Compound & Symmetry & Case & Method & Remark & Defect formation enthalpy ΔH$_{f}$ [eV] \\
\hline
ordered Sn$_{0.25}$Si$_{0.25}$Ge$_{0.5}$ & P3m1, no. 156 & neutral Ge vacancy (next to 3 Ge and 1 Sn), 36 atoms per supercell, pure elements as reference & LDA & doubtful: it includes the strain energy of another functional's geometry & 2.64 \\